Simulation summary

Cs5Nb12O32 [Cm] | r2SCAN | net magnetic moment μ: 0.00 μ_B/atom
KCu14Ag3 [P-3m1] | r2SCAN | net magnetic moment μ: 0.00 μ_B/atom
Bi2In3O5F5 [P-1] | r2SCAN | net magnetic moment μ: 0.00 μ_B/atom
Sr7Ag7CuCd(AsO4)8 [Cm] | r²SCANh | net magnetic moment μ: 0.00 μ_B/atom
LiV7O16 [P21/m] | r2SCAN (remark: the magnetic order is undecided) | net magnetic moment μ: 0.17 μ_B/atom
SnTaS3 [P1] | r²SCAN+rVV10 | net magnetic moment μ: 0.00 μ_B/atom
rhenium selenide sulfide [P-1] | r²SCAN+rVV10 | net magnetic moment μ: 0.00 μ_B/atom
rhombohedral lead(II) zirconate [R3c] | r2SCAN | net magnetic moment μ: 0.00 μ_B/atom
indium(II) sulfide [I4/mcm] | HSEsol | net magnetic moment μ: 0.00 μ_B/atom
Ba7Bi4Al4O7 [P-31c] | r2SCAN | net magnetic moment μ: 0.00 μ_B/atom
CaSO4 [Cmcm] | r2SCAN | net magnetic moment μ: 0.00 μ_B/atom
Na2Ta5N8 [P2/c] | r2SCAN | net magnetic moment μ: 0.00 μ_B/atom